Simulation summary

compound  space group  method  remark  energy of mixing from Ba3Zn2Ge2 and Ba3In2Ge2 in the Immm structure [meV/atom]
Ba6Ge4In3Zn  #5  SOGGA  doubtful: it includes the strain energy of another functional's geometry  3.678